Task: estimate the r2SCAN+rVV10 result for an isolated Ru adatom on Cl-terminated Si(100)-(2×1) (one Cl per dimer atom) (surface reactions not excluded) (remark: this method missed its lab check; an atom lies within the surface; it reacts with the surface, and a lower structure may well be missing).
Answer: binding energy against the free atom (positive if bound) 4.65 eV

Q: What does r2SCAN+rVV10 give for Ag/TiN(100) (single adatom, bare surface) (unreacted with the surface) (remark: this method missed its lab check)?
A: The binding energy against the free atom (positive if bound) is 1.57 eV.

Q: What does DFT (PBEsol) give for a single Pd adatom on Ru(0001) (unreacted with the surface) (remark: the same calculation in r2SCAN+rVV10 missed its lab check)?
A: The binding energy against the free atom (positive if bound) is 4.11 eV.

Task: estimate the HSE06+D3(BJ)//r2SCAN+rVV10 result for Ru/GaAs(110) (single adatom, bare surface) (surface reactions not excluded) (remark: the same calculation in r2SCAN+rVV10 missed its lab check; it reacts with the surface, and a lower structure may well be missing).
Answer: binding energy against the free atom (positive if bound) 3.80 eV

Task: estimate the DFT (PBEsol) result for Al/GaN(10-10) (single adatom, bare surface) (unreacted with the surface) (remark: the same calculation in r2SCAN+rVV10 missed its lab check).
Answer: binding energy against the free atom (positive if bound) 2.95 eV

Q: What does DFT (PBEsol) give for a single Pd adatom on α-cristobalite SiO2(101) with 4.9 single silanols per nm² (unreacted with the surface) (remark: the same calculation in r2SCAN+rVV10 missed its lab check)?
A: The binding energy against the free atom (positive if bound) is 1.60 eV.

Q: What does RPBE give for a Mn adatom on Cu(111) (unreacted with the surface) (remark: the same calculation in r2SCAN+rVV10 missed its lab check)?
A: The binding energy against the free atom (positive if bound) is 2.04 eV.

Q: What does r2SCAN+rVV10 give for a lone titanium adatom on the graphene surface (unreacted with the surface) (remark: this method missed its lab check)?
A: The binding energy against the free atom (positive if bound) is 1.47 eV.

Task: estimate the HSE06+D3(BJ)//r2SCAN+rVV10 result for a single Cu adatom supported on a MoTe2 monolayer sheet (unreacted with the surface) (remark: the same calculation in r2SCAN+rVV10 missed its lab check).
Answer: binding energy against the free atom (positive if bound) 1.62 eV

Q: What does DFT (PBEsol) give for an individual nickel atom on a bare (0001)-oriented alpha-Al2O3 substrate (unreacted with the surface) (remark: the same calculation in r2SCAN+rVV10 missed its lab check)?
A: The binding energy against the free atom (positive if bound) is 1.98 eV.

Q: What does rev-vdW-DF2 give for a single Ir adatom supported on a MoS2 monolayer sheet (unreacted with the surface) (remark: the same calculation in r2SCAN+rVV10 missed its lab check)?
A: The binding energy against the free atom (positive if bound) is 3.45 eV.

Q: What does r2SCAN+rVV10 give for a single Co adatom on bare ZrN(100) (unreacted with the surface) (remark: this method missed its lab check)?
A: The binding energy against the free atom (positive if bound) is 2.95 eV.

Q: What does r2SCAN+rVV10 give for a single Rh adatom on β-Si3N4(10-10) with 4.5 NH2 and 4.5 NH per nm² (unreacted with the surface) (remark: this method missed its lab check; an atom lies within the surface)?
A: The binding energy against the free atom (positive if bound) is 2.02 eV.

Q: What does DFT (PBEsol) give for a single Mo adatom on θ-TaN(0001), with a full layer of NH in the places of the next N (unreacted with the surface) (remark: the same calculation in r2SCAN+rVV10 missed its lab check; rests on an intact structure that is metastable against reacting with the surface; an idealized termination)?
A: The binding energy against the free atom (positive if bound) is 3.70 eV.

Task: estimate the HSE06+D3(BJ)//r2SCAN+rVV10 result for a single Pt atom adsorbed on monolayer 1T-HfS2 (surface reactions not excluded) (remark: the same calculation in r2SCAN+rVV10 missed its lab check; it reacts with the surface, and a lower structure may well be missing).
Answer: binding energy against the free atom (positive if bound) 4.47 eV

Q: What does rev-vdW-DF2 give for a single Ir adatom on bare wurtzite ZnO(10-10) (unreacted with the surface) (remark: the same calculation in r2SCAN+rVV10 missed its lab check; rests on an intact structure that is metastable against reacting with the surface)?
A: The binding energy against the free atom (positive if bound) is 2.87 eV.

Q: What does r2SCAN+rVV10 give for a single Cu adatom on bare monoclinic ZrO2(-111) (unreacted with the surface) (remark: this method missed its lab check)?
A: The binding energy against the free atom (positive if bound) is 1.63 eV.

Q: What does HSE06+D3(BJ)//r2SCAN+rVV10 give for a single Cu adatom supported on a WS2 monolayer sheet (unreacted with the surface) (remark: the same calculation in r2SCAN+rVV10 missed its lab check)?
A: The binding energy against the free atom (positive if bound) is 1.09 eV.

Task: estimate the DFT (PBEsol) result for a single Sn adatom supported on a WSe2 monolayer sheet (unreacted with the surface) (remark: the same calculation in r2SCAN+rVV10 missed its lab check; the program warned about an electronic state).
Answer: binding energy against the free atom (positive if bound) 0.99 eV

Q: What does r2SCAN+rVV10 give for a single Ag atom adsorbed on clean orthorhombic NiSi(010) (Pnma axes, b shortest) (surface reactions not excluded) (remark: this method missed its lab check; it reacts with the surface, and a lower structure may well be missing; the thin slab distorts; the surface is metastable, as it has a lower form)?
A: The binding energy against the free atom (positive if bound) is 3.11 eV.

Q: What does RPBE give for Mo/NiAl(110) (single adatom, bare surface) (unreacted with the surface) (remark: the same calculation in r2SCAN+rVV10 missed its lab check)?
A: The binding energy against the free atom (positive if bound) is 2.40 eV.

Task: estimate the RPBE result for a single Pt adatom on the Pt(111) surface (unreacted with the surface) (remark: the same calculation in r2SCAN+rVV10 missed its lab check).
Answer: binding energy against the free atom (positive if bound) 3.87 eV

Task: estimate the rev-vdW-DF2 result for a single Rh adatom on monolayer 1T-SnS2 (unreacted with the surface) (remark: the same calculation in r2SCAN+rVV10 missed its lab check).
Answer: binding energy against the free atom (positive if bound) 5.16 eV

Task: estimate the RPBE result for an Au adatom on Mo(110) (unreacted with the surface) (remark: the same calculation in r2SCAN+rVV10 missed its lab check).
Answer: binding energy against the free atom (positive if bound) 3.15 eV